compound	space group	theory	remark	energy of mixing from CaY2Au3 and CaY2Pt3 in the P4/mmm structure [meV/atom]
Au₅Ca₂PtY₄	I4/mmm	optB88-vdW	doubtful: it includes the strain energy of another functional's geometry	-4.478